First-principles data

According to rev-vdW-DF2, the band of the Si-H stretch of SiH bonded to three C (the lower in wavenumber of 2 such; one mode per cell) at the reacting site before the step SiH4(g) → SiH3* + H* (at two bonded surface atoms (bare Si and bare C)) on 4H-SiC(11-20) surface with all other sites capped by H (1.1 nm² per periodic cell) has a harmonic normal-mode frequency of 2072 cm^-1.
At the LAK on r2SCAN geometries level, an O atom (neighbours Ga at 1.92 Å (which has 4 O), In at 2.19 Å (3 O), In at 2.34 Å (5 O), In at 2.40 Å (6 O); 2.75 Å from the defect) at an O vacancy holding one H (charge 0; as H on metal; the missing O was bonded to 2 In and 2 Zn; nearest metals Zn at 1.9 Å, In at 2.0 Å, In at 2.5 Å, Zn at 2.8 Å and In at 3.5 Å) in a-InGaZnO4 obtained at a quenching rate of 270 K ps⁻¹ (remark: not checked against measurements; a learned potential made the glass; this form is never the stable one in HSE06) shows an A_iso(¹⁷O) of -32.3 MHz, a principal value of A(¹⁷O) with the smallest magnitude of -22.3 MHz, a ¹⁷O hyperfine coupling Ayy (intermediate-magnitude principal value) of -22.6 MHz and a principal value of A(¹⁷O) with the largest magnitude of -51.9 MHz.